HfTiVSi₆ (space group Cm, No. 8) / r2SCAN / formation enthalpy: -0.28 eV per atom
Rb₂AgNbO₄ (space group I4̄, No. 82) / r2SCAN / formation enthalpy: -2.01 eV per atom
PtPdSn (space group C2/m, No. 12) / PBEsol / formation enthalpy: -0.45 eV per atom
Ba2Sc2O5 (space group C2/m) / r2SCAN / formation enthalpy: -3.38 eV per atom